Experiment gives unstrained AlAs (F-43m) a band gap of 2.17 eV (298 K). When NiAs-type aluminum arsenide (+2% uniaxial strain along [0001], other dimensions held) is calculated with HSE06, the calculated band gap is 0.00 eV. We ran GGA-PBEsol on hexagonal lutetium fluoride (space group P63/mmc) (remark: doubtful: two programs disagree under PBEsol) and found that its calculated band gap is 7.43 eV. When triclinic ZrSnPt2Se8 (space group P1) (+1% biaxial strain in the (001) plane) is calculated with r²SCANh, the calculated band gap is 1.17 eV. We ran PBEsol+DMFT on monoclinic Fe7Ni3 (space group C2/m) (+2% uniaxial strain along [001], other dimensions held) and found that its calculated band gap is 0.00 eV. We ran revPBE0 on tetragonal Ag4CuAuNb2Te8 (space group I-4m2) (at 4.5 GPa) and found that its calculated band gap is 2.19 eV. When orthorhombic Ti2TaMoGe2 (space group Pmc21) is calculated with GGA-PBEsol, the calculated band gap is 0.00 eV. When tetragonal BaPbTa2O6 (space group P4/mmm) (+2% biaxial strain in the (001) plane) is calculated with v2-sregTM, the calculated band gap is 0.00 eV. We ran HSE12 on Al2Ti2O7 (space group C2/c) and found that its calculated band gap is 5.79 eV. We ran SCAN on rhombohedral KBe2BO3H2 (space group R32) (on the lattice of KBe2BO3F2) and found that its calculated band gap is 5.18 eV. When Pb5Hf3Ti2O15 (space group R3m) (at 15 GPa) is calculated with r²SCAN, the calculated band gap is 2.91 eV. We ran HSE06+D3(BJ) on monoclinic C4H2N10O7 (space group Pc) (at 6 GPa) and found that its calculated band gap is 3.35 eV. We ran r²SCAN on monoclinic GaB4AsSb4 (space group Cm) (-1.2% biaxial strain in the (001) plane) (remark: doubtful: the gap is so narrow that the bands may be crossed or inverted) and found that its calculated band gap is 0.12 eV. As measured, unstrained KBr (rock salt, Fm-3m) has a band gap of 7.4 eV (mostly low-temperature values). We ran GW (G0W0@r²SCAN) on NaCl-type potassium bromide (+1.5% uniaxial strain along [111]) and found that its calculated band gap is 7.34 eV. When orthorhombic TiSe5 (space group Cmcm) (at 0.5 GPa) is calculated with SCAN+rVV10, the calculated band gap is 0.00 eV. When Ta2WGe2 (space group P4/mbm) (+3% biaxial strain in the (001) plane, other dimensions held) is calculated with r²SCAN, the calculated band gap is 0.00 eV. We ran evGW@r²SCAN on tetragonal CdIn2GeP4 (space group I-42m) and found that its calculated band gap is 1.66 eV.